Simulation summary

crystal, case, functional, remark, Hf 4f7/2 core-level shift with respect to the substrate line [eV], initial-state term of ΔEB(Hf 4f7/2) relative to the substrate line [eV], ΔBE_final(Hf 4f7/2) vs. substrate peak [eV]
hydroxylated (-111) surface of monoclinic HfO2 with 2.3 terminal and 2.3 bridging OH groups per nm², "Hf atom (bonded to 4 N and C, and to 2 O of the surface) of intact adsorbed Hf(NEtMe)4, at a coverage of 0.76/nm²", r2SCAN ΔSCF on r2SCAN+rVV10 geometries, "its lab check passed, but had no case like this; less sure for a transition metal in a compound", -0.41, -0.20, -0.21